Calculated properties

With r2SCAN+rVV10, we obtain for Mg₂ZnBi₂ (P3m1, no. 156) a volume of 26 Å³ per atom.

Calculations on Mn₂Co₂NiPtAl₂ (P4̄m2, no. 115) with r²SCAN yield a states at the Fermi level per eV per atom of its element (Mn 3d) of 0.19, a states at the Fermi level per eV per atom of its element (Co 3d) of 0.18, a states at the Fermi level per eV per atom of its element (Ni 3d) of 0.10, a states at the Fermi level per eV per atom of its element (Pt 5d) of 0.13 and a states at the Fermi level per eV per atom of its element (Al 3p) of 0.20.

Calculations on Hf5Fe4Ru (P4/mmm) with r²SCAN yield a volume of 16 Å³ per atom.

Calculations on TiCuSi2 (I4/mmm) with r²SCAN yield a states at the Fermi level per eV per atom of its element (Ti 3d) of 0.80, a states at the Fermi level per eV per atom of its element (Cu 3d) of 0.071 and a states at the Fermi level per eV per atom of its element (Si 3p) of 0.19.

With r2SCAN+U+rVV10, we obtain for WH₂Br₆ (C2/c, no. 15) a magnetic moment of 0.0 μB per atom.

With r2SCAN+rVV10 shifted to the HSE06 gap, we obtain for sodium tetrachlorogallate (P2₁2₁2₁, no. 19) a refractive index at 589 nm (along a) of 1.72, a refractive index at 589 nm (along b) of 1.71 and a refractive index at 589 nm (along c) of 1.71.

With HSE, we obtain for C₁₄H₁₃CuN₃OS (P1̄, no. 2) a theoretical band gap of 2.9 eV.

Calculations on HoRh2B2C (I4/mmm) with r²SCAN yield a colour CIELAB (L*) of 76, a colour CIELAB (a*) of 0.00, a colour CIELAB (b*) of -1 and a colour CIELAB (C*) of 1.

Calculations on C8H7NO3S (P21/m) with r2SCAN+rVV10 yield an energy above hull of 262 meV/atom, a cohesive energy of 4.99 eV/atom and a density of 1.62 g/cm³.

With r²SCAN, we obtain for Zr₂PdCu₃Al₂ (P3m1, no. 156) an interband ε2 (3 eV) of 17 and an interband ε2 (5 eV) of 9.8.

With r2SCAN+rVV10, we obtain for C₁₀H₁₅Br₂N₃Zn (P1̄, no. 2) a formation energy of -0.2 eV per atom.

Calculations on BaPt4Sb6 (C2/c) with r2SCAN+rVV10 yield an electrons per atom (filled shells, Sb 5p) of 3.4 and a band centre from the valence band top (filled shells, Sb 5p) of -3.52 eV.

Calculations on ScFe₂Al₁₀ (Cmcm, no. 63) with r²SCAN yield a mean interband ε2 from 800 to 2500 nm of 38.

Calculations on TiCoIrPt (Pmmm) with r²SCAN yield an electrons per atom (filled shells, Ti 3d) of 2.9, a band centre from the Fermi level (filled shells, Ti 3d) of -2.90 eV, an electrons per atom (filled shells, Co 3d) of 7.7, a band centre from the Fermi level (filled shells, Co 3d) of -2.39 eV, an electrons per atom (filled shells, Ir 5d) of 8.0 and a band centre from the Fermi level (filled shells, Ir 5d) of -3.27 eV.

Calculations on Sr₃Pt₈Sn (R3m, no. 160) with r²SCAN yield a mean interband ε2 from 800 to 2500 nm of 34.

With r2SCAN+U+rVV10, we obtain for CsAg₂CrCl₈ (P1̄, no. 2) a field gradient Vzz (Cr) of -1.82 ×10²¹ V/m², a field gradient's asymmetry (Cr) of 0.35, a quadrupole coupling size (Cr) of 6.60 MHz and a highest NQR line (Cr) of 3.37 MHz.

Calculations on Ca2MgZn4Si3 (P-4m2) with r²SCAN yield a colour CIELAB (L*) of 76, a colour CIELAB (a*) of 0.00, a colour CIELAB (b*) of -3 and a colour CIELAB (C*) of 3.

With r2SCAN+rVV10, we obtain for AsSBr (P2₁/c, no. 14) a mean Bader basin volume (As) of 18.9 Å³, a mean Bader basin volume (S) of 25.6 Å³ and a mean Bader basin volume (Br) of 33.4 Å³.

With r2SCAN+rVV10, we obtain for EuHgGeSe4 (Ama2) a mean Bader basin volume (Eu) of 21.2 Å³, a mean Bader basin volume (Hg) of 24.8 Å³, a mean Bader basin volume (Ge) of 15.0 Å³ and a mean Bader basin volume (Se) of 31.6 Å³.

With r²SCAN, we obtain for Ti₂CuZn₆ (Cmmm, no. 65) a formation energy of -0.1 eV per atom.

With r²SCAN, we obtain for Zr₂Ni₂Zn (P4/mbm, no. 127) a wavelength (dip in reflectance) of 460 nm and a reflectance (dip in reflectance) of 50 %.

With r²SCAN, we obtain for Nb₂Rh₄Zn₃ (C2/m, no. 12) a nearest neighbours (Zn–Zn) of 2.56 Å, a nearest neighbours (Nb–Rh) of 2.65 Å and a nearest neighbours (Rh–Zn) of 2.65 Å.

Calculations on ScAgAl2 (P4/mmm) with r²SCAN yield a resistivity times mean free path along worst axis of 11.4 ×10⁻¹⁶ Ω m².

Calculations on V7Pt (I4/mmm) with r²SCAN yield a volume of 13 Å³ per atom.

With r²SCAN, we obtain for LaRh4O8 (R-3m) an interband ε2 (0.5 eV) of 4.1, an interband ε2 (0.75 eV) of 2.1, an interband ε2 (1 eV) of 1.3, an interband ε2 (1.25 eV) of 1.2, an interband ε2 (1.5 eV) of 0.65 and an interband ε2 (2 eV) of 0.35.

Calculations on Ca₄Pd₃Ge (Pmm2, no. 25) with r²SCAN yield a states at the Fermi level of 0.44 per eV per atom.

With r2SCAN+rVV10, we obtain for C₉H₁₀ClNO₂ (P1̄, no. 2) a hole mass (at 18° from [1−10]) of 5.7 m_e and a hole mass (at 9° from [110]) of 13 m_e.

Calculations on CaNi4Ge6 (I-42m) with r²SCAN yield a bulk modulus of 113 GPa.

With r²SCAN, we obtain for Hf2ZrPd9 (P4/mmm) a mean interband ε2 from 800 to 2500 nm of 9.0.

With r²SCAN, we obtain for Mg₃Hf₂Ni₂ (Cmmm, no. 65) a mean Bader charge (Mg) of 0.40 e, a mean Bader charge (Hf) of 1.24 e and a mean Bader charge (Ni) of -1.84 e.

With r2SCAN+U, we obtain for InGeMoO₆ (P4₂nm, no. 102) a mean spins with what they induce (Mo) of 1 μB.

Calculations on Pd₆SnAs (P4/mmm, no. 123) with r²SCAN yield an electrons per atom (filled shells, As 4s) of 1.7, a band centre from the Fermi level (filled shells, As 4s) of -11.53 eV, an electrons per atom (filled shells, As 4p) of 3.2 and a band centre from the Fermi level (filled shells, As 4p) of -5.02 eV.